First-principles data

* C interstitial near the nitrided SiO2/4H-SiC interface on the polar (0001) and (000-1) faces, 5.6 Å into the amorphous SiO2 from interface 2, the C face, (000-1), of 4H-SiC against nitrided SiO2, bonded to 2 O + 1 Si at charge +2, bonded to 1 O + 2 Si at charge -2: TASK (remark: one site in one model; includes a wider rearrangement of the stack; not converged with the cell's size; the same calculation in HSE06 missed its lab check) effective correlation energy U (charge +1) -1.48 eV
* the gas-phase protolysis MoO2(acac)2 + N2H4 → MoO2(NH2NH)(acac) + Hacac, Hacac: acetylacetone (enol), acac: acetylacetonate: transition-state theory with Eckart tunneling on ωB97M-V//ωB97X-D3(BJ) (remark: this method missed its lab check on rates) log10 of the rate constant in cm³ molecule⁻¹ s⁻¹ (100 °C, high-pressure limit) -17.0, log10 of the rate constant in cm³ molecule⁻¹ s⁻¹ (200 °C, high-pressure limit) -16.5, log10 of the rate constant in cm³ molecule⁻¹ s⁻¹ (300 °C, high-pressure limit) -16.2, log10 of the rate constant in cm³ molecule⁻¹ s⁻¹ (400 °C, high-pressure limit) -15.9
* monoclinic HfO2(-111), starting from the bare surface, with 2 Br put in place of O at 0.8 per nm², recoil ejection of HfBr from the surface, kick along the outward normal to the group HfBr as a whole with ligands that it shared with its neighbours, which has 6 Hf-O and 1 Br-Hf bonds to the surface and whose Hf lies 2.67 Å below the highest atom, 1.31 nm² cell at 0 K, one trajectory after a recoil of 20.61 eV: r²SCAN molecular dynamics gain in potential energy (at 120.48 fs) 10.75 eV, gain in potential energy (at 143.96 fs) 11.69 eV, gain in potential energy (at 170.73 fs) 12.44 eV, gain in potential energy (at 199.67 fs) 14.20 eV, gain in potential energy (at 229.71 fs) 13.64 eV, gain in potential energy (at 262.84 fs) 13.39 eV
* strontium-doped ZrO2 in the polar Pca2_1 phase, Sr on 6.25% of cation sites with compensating V_O on 3.12% of O sites, (001) film at -2% biaxial strain, one quasi-random Zr30Sr2O62 cell, uniform polarization reversal with oxygen crossing the cation planes, through Pbcm: HSE06 on r²SCAN+rVV10 geometries (remark: not checked against measurements) switching barrier 131.4 meV per formula unit
* amorphous gallium zinc oxide with an atomic Ga:Zn ratio of 1:1, Zn atom (bonded to 4 O; 3.78 Å from the defect) at an O vacancy with one H 4.0 Å away (charge -1; as H on metal; the missing O was bonded to 2 Ga and 2 Zn; the metals nearest to the vacant site are Ga at 1.3 Å, Zn at 1.8 Å, Zn at 2.1 Å, Zn at 3.2 Å and Zn at 3.4 Å): HSE06 on r²SCAN geometries (remark: such values missed their lab check; a learned potential made the glass; metals trap two of the electrons) quadrupole coupling C_Q of ⁶⁷Zn 17.3 MHz
* adsorbate-free Ru(0001), band of the symmetric Ru-N stretch of N bonded to two C and two Ru (mixed with the motion of the slab's own bonds; one mode per cell) at the reacting site before the step NMe2* → NMe* + CH3* (earlier: NMe2 is adsorbed alone), 1.0 nm² cell: DFT (PBEsol) (remark: such values missed their lab check in r2SCAN+rVV10) harmonic wavenumber 316 cm-1
* hydroxylated m-ZrO2(-111) slab with 4.5 bridge-bonded OH per nm² of surface, C atom (in C9H17N2O3Zr; bonded to 3 H and N; one of 3 alike) of the adsorbed product of the step O-Zr(C5H5)(NMe2)2* + O3 → O-Zr(C5H5)(NMe2)(NMeCH2-OOOH)* (earlier: ZrCp(NMe2)3 binds at O-H and loses NMe2 as HNMe2), coverage 0.75 per nm²: r²SCAN+rVV10 (remark: the product may have lower forms) shortest bond length C-H 1.09 Å, longest bond length C-H 1.10 Å, bond length C-N 1.47 Å, height above the adsorbate-free surface's top heavy atom 1.5 Å
* bare Ir(111), ordered monolayer of the carboxylic acid C8H8O2 (R-COOH → RCOO* + ½ H2, R = benzyl), 3.93 molecules per nm², 2 per cell: rev-vdW-DF2 (remark: this kind of calculation missed its lab check; such changes were mostly too negative) change in work function on coating -1.82 eV